| Compound | Case | Functional | Remark | Molecular adsorption energy (negative if bound) [eV] |
|---|---|---|---|---|
| amorphous SiO2 with 4.1 OH per nm² | N,N-dimethylaniline adsorbed, 1.45 nm² cell | r²SCAN+rVV10 | not checked against measurements; one patch of a glass that a learned potential made; the slab has a lower form | -1.10 |
| amorphous Si3N4 film surface with NH2 and NH site densities of 4.3 and 4.3 nm⁻², respectively | tetrakis(dimethylamido)hafnium adsorbed on a full inhibitor layer of pivalic acid (bound by tBuCOOH + NH2* → C5H9O2* + NH3; 3.4 per nm²), less one molecule per cell,, 1.16 nm² periodic slab model | optB88-vdW//r²SCAN+rVV10 | not checked against measurements; one patch of a glass that a learned potential made; the slab has a lower form | -1.08 |
| clean W(110) | bis(cyclopentadienyl)dimethylhafnium adsorbed on a full inhibitor layer of bis(dimethylamino)dimethylsilane (bound by SiMe2(NMe2)2 → SiC4H12N* + C2H6N*; 1.3 per nm²), less one molecule per cell,, 1.48 nm² periodic slab model | r²SCAN+rVV10 | not checked against measurements | -1.92 |
| amorphous Al2O3 with 7.2 OH/nm² | MoCl5 adsorbed on a full inhibitor layer of benzotriazole (bound by benzotriazole + OH* → C6H4N3* + H2O; 3.6 per nm²), less one molecule per cell,, 1.11 nm² periodic slab model | r²SCAN+rVV10 | not checked against measurements; one patch of a glass that a learned potential made; the slab has a lower form | -1.56 |